Calculated properties

SnHg3Se4 [No. 31] was studied in GGA-PBEsol (remark: doubtful), where its hole eff. mass (directional harmonic avg.) equals 0.673 m_0.

Within DFT-LDA, the (101) surface of Zr2N2O [No. 139] (11.3-Å-thick slab) (remark: doubtful: it includes the strain energy of another functional's geometry) is found to have a surface energy γ of 1.17 J m-2.

A neutral gallium-on-arsenic antisite defect (next to 4 Ga) in Ga2BAs3 [No. 119] (54-atom simulation cell, with respect to the elemental phases) was studied in r²SCAN (remark: doubtful), where its formation enthalpy equals 1.89 eV.

Within HSE, BaPt2Al2 [No. 129] is found to have a N(E) within ~0.4 eV of EF of 0.462 states/eV per atom.